Computed values

According to rev-vdW-DF2, the band of the O-H stretch of OH bonded to Si (2 modes per cell) at the reacting site before the step O-H* + InMe3 → O-InMe2* + CH4 on Q³ α-cristobalite SiO2(101) surface (4.9 SiOH nm⁻²) (1.6 nm² cell) (remark: not checked against measurements) has an IR band intensity per simulation cell (electric field along the surface normal) of 6.0 km/mol.
At the rev-vdW-DF2 level, the band of the twist of SiH2 bonded to Cl and Ge (one mode per cell) at the reacting site after the step SiH2Cl2(g) → SiH2Cl* + Cl* (at the two atoms of one dimer (bare Si and bare Ge)) on otherwise H-passivated Si(001)-(2×1) surface (2.4 nm² cell) (remark: not checked against measurements; the product may have lower forms) shows an IR band intensity per simulation cell (electric field along the surface normal) of 0.0 km/mol.